Calculated properties

Crystal, Symmetry, Case, Functional, Remark, Result
a-Ta2O5 with an OH site density of 4.7 sites/nm², -, "H2 adsorbed on a full inhibitor layer of bis(dimethylamino)dimethylsilane (bound by SiMe2(NMe2)2 + H* → SiC4H12N* + C2H7N; 3.1 per nm²), 1.27 nm² cell", rev-vdW-DF2//r2SCAN+rVV10, r2SCAN+rVV10 missed its lab check on layers' densities and losses; one patch of a glass that a learned potential made; the slab has a lower form, molecular adsorption energy (negative if bound) -0.04 eV
Al-doped HfO2/SiO2/Si(001), -, model's 10 Si atoms bonded to two O and two Si in the Si in a stack, PBEsol on HSE06 geometries, atoms' shifts narrowly missed their lab check; one small model of the interface; the frozen core made Si's shifts 12% too large in test molecules, mean initial-state Si 2p binding-energy shift (relative to the mean line inside the Si) 0.89 eV; lowest initial-state Si 2p binding-energy shift (relative to the mean line inside the Si) 0.70 eV; highest initial-state Si 2p binding-energy shift (relative to the mean line inside the Si) 1.31 eV
an extra Bi atom in fluorosilicate glass (SiOF) with 7% F, -, "charge +2, Fermi level at mid-gap, mean over cells' lowest sites", DD-PBE0 on r2SCAN geometries, not checked against measurements; the glass is a bond-switching model, solution energy (against a free Bi atom) 1.28 eV
amorphous phase of In-Ga-Zn-O with 2:2:1 cation stoichiometry, -, "In atom (bonded to 6 O at 2.12 to 2.63 Å), defect-free, quenched sample 6", HSE06 on r2SCAN geometries, "such values missed their lab check, which had only other elements; a learned potential made the glass; the sign means little, as η is near 1", quadrupole coupling C_Q of ¹¹⁵In 217 MHz
the gas-phase dissociative electron attachment e⁻ + SnF(NH2) → Sn(NH2)⁻ + F, -, -, PBE0-D3(BJ)//ωB97X-D3(BJ), not checked against measurements, thermochemical threshold energy at 0 K 4.48 eV
Rh(111) slab with a HCOO adsorbate layer, -, 1.01 nm² cell, rev-vdW-DF2, "at best metastable in rev-vdW-DF2; a forced packing, past saturation", work function (10.9 per nm²) 7.34 eV; mean Bader charge per adsorbate (10.9 per nm²) -0.39 e; work function (11.9 per nm²) 7.97 eV; mean Bader charge per adsorbate (11.9 per nm²) -0.38 e
rutile TiO2 with 1 Si for Ti in 8 formula units, -, "(001) film at -2% biaxial strain, space group C2/m", r2SCAN+rVV10, not checked against measurements, effective coordination number of Si 6; largest displacement of Si from its ideal site 0.00 Å; largest displacement of O from its ideal site 0.16 Å
Nb at a Σ17(530)[001] STGB of bcc Mo, -, one solute atom per 0.87 nm², RPBE, only its sign in r2SCAN was checked against measurements, Rice-Wang change in the work of separation per solute atom (negative if embrittling) (solute at its most stable site on either fracture surface) 0.02 eV
isolated neutral Na–Sc atom pair, -, lowest electronic state found, scalar-relativistic r2SCAN, -, highest occupied orbital energy (0.4 Å apart) -5.07 eV; highest occupied orbital energy (0.45 Å apart) -4.83 eV; highest occupied orbital energy (0.5 Å apart) -3.80 eV; highest occupied orbital energy (0.6 Å apart) -2.72 eV; highest occupied orbital energy (0.7 Å apart) -4.05 eV; highest occupied orbital energy (0.8 Å apart) -4.04 eV
"polar orthorhombic (Pca21) HfO2 with Zr on 75% of the cation sites, with the dopants filling adjacent cation planes in turn, normal to the polar phase's b axis", -, "stress-free, Zr24Hf8O64 cell", r2SCAN+rVV10, not checked against measurements, Hill bulk modulus 217 GPa; Hill shear modulus 113 GPa
monoclinic (P21/c) ZrO2 with Si on 6.25% of the cation sites, -, "clamped to the polar phase's (111) plane at -1% biaxial strain, in its own lowest orientation, one quasi-random Zr30Si2O64 cell", r2SCAN+rVV10, not checked against measurements; the monoclinic phase is strongly distorted, shortest edge of the pseudocubic cell 5.045 Å; middle edge of the pseudocubic cell 5.203 Å; longest edge of the pseudocubic cell 5.396 Å
clean α-Al2O3(0001), -, "Cl atom (in Cl5Si2; bonded to Si, and to Al of the surface; Cl-Si 2.39 Å, Cl-surface Al 2.39 Å) of reacted Si2Cl6 (split into Cl5Si2 (on Al and O) and Cl (on Al)), coverage 0.73 per nm²", r2SCAN ΔSCF on r2SCAN+rVV10 geometries, not checked against measurements; other products may be lower, core-level Cl 2p3/2 binding-energy shift (relative to Cl bonded to Si in gaseous Si2Cl6) -2.67 eV; initial-state part of the Cl 2p3/2 shift (relative to Cl bonded to Si in gaseous Si2Cl6) -1.36 eV; final-state (screening) part of the Cl 2p3/2 shift (relative to Cl bonded to Si in gaseous Si2Cl6) -1.31 eV
Cl⁻ + Cr channel in DEA to gaseous CrCl, -, -, r2SCAN-D4//ωB97X-D3(BJ), not checked against measurements, thermochemical threshold energy at 0 K 0.27 eV
gas-phase proton-transfer reaction MoF6 + HCOOH → Mo(HCOO)F5 + HF, -, -, transition-state theory with Eckart tunneling on PBE0-D3(BJ)//ωB97X-D3(BJ) (ωB97X-V for some structures), the same calculation in ωB97M-V missed its lab check on rates, "log10 of the rate constant in cm³ molecule⁻¹ s⁻¹ (100 °C, high-pressure limit) -20.4; log10 of the rate constant in cm³ molecule⁻¹ s⁻¹ (200 °C, high-pressure limit) -19.0; log10 of the rate constant in cm³ molecule⁻¹ s⁻¹ (300 °C, high-pressure limit) -18.1; log10 of the rate constant in cm³ molecule⁻¹ s⁻¹ (400 °C, high-pressure limit) -17.4"
"slab model of the orthorhombic Pbcn ZrO2 (101) surface (free-standing, 8 cation layers)", -, "indexed on a 5.0 × 5.6 × 5.2 Å cell, bare", r2SCAN+rVV10, "not checked against measurements; the Pbcn crystal isn't quite a minimum; the film left that phase as it relaxed, and what it became depends on the search", excess stress per face along the cell's 5.62 Å edge (positive if tensile) 7.16 N/m; excess stress per face perpendicular to the cell's 5.62 Å edge (positive if tensile) 9.80 N/m; magnitude of the shear excess stress per face along the cell's 5.62 Å edge 0.02 N/m
amorphous phase of In-Ga-Zn-O with 1:1:4 cation stoichiometry, -, "O atom (bonded to 4 Zn; 2.96 Å from the defect) at interstitial H (charge +1; as a hydroxyl; nearest metals Zn at 2.5 Å, Zn at 2.5 Å, Zn at 2.6 Å, Zn at 2.7 Å and Ga at 3.2 Å)", HSE06 on r2SCAN geometries, "such values missed their lab check; a learned potential made the glass; the sign means little, as η is near 1", quadrupole coupling C_Q of ¹⁷O 3.31 MHz
4H-carborundum, P6_3mc, "P-N pair (P_C–N_C), 4H polytype, charge +1, spin 1/2, on the hexagonal site of C and the hexagonal site of C, about C1 symmetry, nucleus: C with 4 Si at 1.87 to 1.89 Å, 3.26 Å from the atom with the most spin", PBEsol on HSE06 geometries, sensitive to the k-mesh, net spin on the atom (in its Voronoi cell) 0.027 electrons
Be-substituted wurtzite ZnO (41.7% cation-site substitution), -, "stress-free, one quasi-random Zn28Be20O48 cell, lowest unconstrained path found for polarization reversal in 48 formula units", r²SCAN, not checked against measurements, switching barrier 44.7 meV per formula unit
InGaZnO4, P2/m, "Li on Zn's site next to interstitial H, Ga and Zn ordered in rows, charge 0, C1 symmetry, local vibrational mode: the 3rd highest of 3, a bend or wag of H across its bond to O", r²SCAN, -, share of the mode's kinetic energy (on the defect's H) 0.93; share of the mode's kinetic energy (on an O 1.00 Å from the defect's H) 0.05
rutile germanium oxide, -, "substitutional Y on the Ge site (Y_Ge), charge -1, no free-carrier scattering, 1e20 defects/cm³", HSE06 (partly with r2SCAN force constants) + T-matrix and Boltzmann transport, the same calculation in r2SCAN missed its lab check on dopants that give free carriers; the defect's scattering is probably a little low, lattice thermal conductivity at 300 K (perpendicular to c) 32.4 W/(m K); lattice thermal conductivity at 300 K (along c) 53.0 W/(m K)
gaseous W(OH)3, -, name: trihydroxotungsten, B2GP-PLYP-D3(BJ)//ωB97X-D3(BJ), not checked against measurements; a ground state's spin is unsure, vertical ionization energy 7.59 eV; adiabatic ionization energy 6.19 eV
gaseous GaF2Cl, -, name: chlorodifluorogallium, binary-encounter-Bethe (BEB) theory on Hartree-Fock orbitals with an ωB97M-V threshold, not checked against measurements, total electron-impact ionization cross section at 15 eV 0.261 Å²; total electron-impact ionization cross section at 20 eV 1.42 Å²; total electron-impact ionization cross section at 30 eV 3.63 Å²; total electron-impact ionization cross section at 50 eV 5.87 Å²; total electron-impact ionization cross section at 70 eV 6.70 Å²; total electron-impact ionization cross section at 100 eV 6.98 Å²
gas-phase reaction Zr(vinyl)(NMe2)3 → ZrH(NMe2)3 + C2H2, -, -, transition-state theory on ωB97M-V//PBE0-D3(BJ), not checked against measurements, log10 of the high-pressure rate constant in s⁻¹ (200 °C) -7.8; log10 of the high-pressure rate constant in s⁻¹ (300 °C) -4.1; log10 of the high-pressure rate constant in s⁻¹ (400 °C) -1.4
"hydroxylated wurtzite ZnO(0001), with 5.6 bridging OH per nm²", -, "surface O atom (bonded to 3 Zn, and to In of the adsorbate; 0.1 Å below the adsorbate-free surface's top heavy atom) beside the adsorbed product of the step O-H* + InMe3 → O-InMe2* + CH4, coverage 0.92 per nm²", PBEsol ΔSCF on r2SCAN+rVV10 geometries, "its lab check passed, but had no case like this; the slab has an unscreened polarization field; the slab's own field lowers the top's lines by roughly 0.2 eV against the substrate's; the product may have lower forms", "core-level O 1s binding energy (from the vacuum level of the adsorbate-free surface, calibrated to one measured line) 532.66 eV; core-level O 1s binding-energy shift (relative to the substrate's own line) -0.87 eV"
bimolecular gas-phase abstraction step H + TiBr4 → TiBr3 + HBr, -, -, ωB97X-D3(BJ), -, "activation entropy at 298 K and 1 bar (from separated reactants, doublet path) -68.2 J/(mol K); zero-point contribution to the activation enthalpy (from separated reactants, doublet path) 2.1 kJ/mol"
a shorted capacitor of tetragonal (P4mm) BaTiO3 (001) between RuO2-ended SrRuO3(001) electrodes, -, "17 cation planes thick, ending in BaO, cubic perovskite SrRuO3 strained to fit the film, abrupt single-domain model, with La in place of all the outermost cations at its top interface, polarized away from the top interface, at the interface that the polarization points toward", r2SCAN+rVV10, not checked against measurements, areal density of contacts from the film's Ba to the electrode's Ru 25.4 per nm²; shortest length of contacts from the film's Ba to the electrode's Ru 3.41 Å; mean length of contacts from the film's Ba to the electrode's Ru 3.41 Å; areal density of contacts from the film's Ba to the electrode's Sr 6.4 per nm²; shortest length of contacts from the film's Ba to the electrode's Sr 3.91 Å; mean length of contacts from the film's Ba to the electrode's Sr 3.91 Å
isolated neutral Al–Pd atom pair, -, lowest electronic state found, scalar-relativistic r2SCAN, -, energy of the next electron configuration found above the lowest (0.3 Å apart) 0.83 eV; energy of the next electron configuration found above the lowest (0.35 Å apart) 0.30 eV; energy of the next electron configuration found above the lowest (0.4 Å apart) 0.95 eV; energy of the next electron configuration found above the lowest (0.6 Å apart) 0.72 eV; energy of the next electron configuration found above the lowest (0.7 Å apart) 0.08 eV; energy of the next electron configuration found above the lowest (1 Å apart) 0.05 eV
HCl adsorbed on a free monolayer of WS2, -, "coverage 0.72 per nm², intact", RPA@PBEsol//r2SCAN+rVV10, not checked against measurements, adsorption energy (negative if bound) -0.10 eV
(111)-oriented germanium in which every top surface atom carries one Br atom, -, "etch step (*Ge)3GeBr + HBr(g) → (*Ge)2GeBr2 + *GeH (HBr breaking the Ge-Ge back bond), 1.25 nm² cell", r2SCAN+rVV10, not checked against measurements, adsorption energy before reaction (negative if bound) -0.20 eV; reaction energy (from the separated reactants to the product) 1.97 eV
the gas-phase dissociation CF2ClCF2Cl → CF2ClCFCl + F, -, "parent molecule: 1,2-dichlorotetrafluoroethane", CCSD(T)//ωB97X-D3(BJ), not checked against measurements, bond dissociation energy at 0 K 4.94 eV
isolated neutral Fe–Tc atom pair, -, "lowest electronic state found, relative to the separate atoms", scalar-relativistic Hartree-Fock, not checked against measurements, interaction energy (0.25 Å apart) 11334.7 eV; interaction energy (0.3 Å apart) 7327.2 eV; interaction energy (0.35 Å apart) 4904.8 eV; interaction energy (0.4 Å apart) 3420.5 eV; interaction energy (0.45 Å apart) 2442.4 eV; interaction energy (0.5 Å apart) 1787.8 eV
one He atom on free-standing graphene with a six-atom hole (one ring), -, in its physisorption well, r2SCAN+rVV10, -, distance from the sheet's mid-plane 2.46 Å; lateral distance from the defect's centre 0.01 Å; Bader charge of He -0.01 e; shortest distance from the guest He to the sheet's C 3.81 Å; largest displacement of an atom of the sheet 0.00 Å; net spin moment 0.00 μB